First-principles data

| compound | symmetry | case | measured | functional | remark | highest Γ-point phonon frequency [cm^-1] |
|---|---|---|---|---|---|---|
| InGaSeTe | P-6m2, no. 187 | ε_biax = +1% in the (0001) plane | - | PBE+D3(BJ) | doubtful: differences from other cells or methods may come from unequal k-meshes, smearings or other settings; without LO-TO splitting | 272 |
| cubic diamond (carbon) | - | ε_biax = +0.5% in the (111) plane | unstrained C (diamond, Fd-3m): highest zone-centre phonon = 1332 cm⁻¹ (single crystal, Raman) | r²SCAN+D3(BJ) | without LO-TO splitting | 1329 |